Simulation summary

Compound  Space group  System  Functional  Lattice thermal conductivity within one 100 nm grain (a) [W/(m K)]  Lattice thermal conductivity within one 100 nm grain (b) [W/(m K)]  Lattice thermal conductivity within one 100 nm grain (c) [W/(m K)]
Ba3Sr4O7  Immm  at 300 K  DFT-r2SCAN  2.1  1.7  1.5
VHfSi$_2$O$_7$  No. 5  at T = 600 K  r²SCAN+U  2.7  2.5  2.8
InCuTeS  No. 24  at T = 300 K  r²SCAN+rVV10  3.0  2.9  2.2
calcium indium oxide (CaIn$_2$O$_4$)  No. 63  at T = 600 K  DFT-r2SCAN  3.6  2.4  2.5